Computed values

Ti3NbRu4 in P4/mmm, (110) surface, 8.7 Å film | r2SCAN | surface energy γ: 2.59 J/m^2
Au4GaSnSb2 in I4/mmm, (100) surface, 14.0 Å film | HSE06 (remark: doubtful: it includes the strain energy of another functional's geometry) | surface energy γ: 0.38 J/m^2
MgLaNi₂Si₂ in P3̄m1, (112̄0) facet, film 6.1 angstroms in thickness | r2SCAN | surface energy γ: 1.43 J/m^2
TaW4Mo in P21/m, (001) surface, 15.5 Å film | MACE-MPA-0 (machine-learned potential) | surface energy γ: 3.30 J/m^2